Calculated properties

monoclinic LiBaGaP₂ (C2/m)
functional: MS1
calculated minimum direct band gap: 1.151 eV

ZnPbF6 (R-3), (10-10) surface, 7.6 Å film
functional: r²SCAN
calculated minimum direct band gap: 1.166 eV

(010) monoclinic Mg₂GeSiO₆ surface (P2₁/c), 5.0 Å thin film
functional: r²SCAN
calculated minimum direct band gap: 3.429 eV

(100) orthorhombic Ga₅P₃As₂ surface (Imm2), 5.9 Å thin film
functional: HISS
calculated minimum direct band gap: 1.478 eV
experiment: GaP0.6As0.4 (alloy, F-43m): smallest direct gap 2.16 eV (polycrystal, 1e+17 carriers per cm³, 300 K, electroreflectance)